Simulation summary

When ordered Na1.5Li1.5Bi (space group #187) is calculated with PBE, the lattice constant a is 5.184 Å and the lattice constant c is 9.234 Å.